Calculated properties

| Crystal | Space group | Case | Functional | Remark | log10 of the equilibrium association constant K = [XY]/([X][Y]) in dilute solution at 100 °C (pair and free-solute concentrations per host atom) | log10 of the equilibrium association constant K = [XY]/([X][Y]) in dilute solution at 400 °C (pair and free-solute concentrations per host atom) |
|---|---|---|---|---|---|---|
| ruthenium (Ru) | P6_3/mmc, #194 | defect pair of silicon and off-center chlorine, each replacing one ruthenium atom,, 96-site supercell | r²SCAN | not checked against measurements; may include binding to the vacancy beside Cl; the interaction reaches far, so further shells and periodic images may matter; only an order of magnitude, with no vibrational entropy | 4.8 | 3.0 |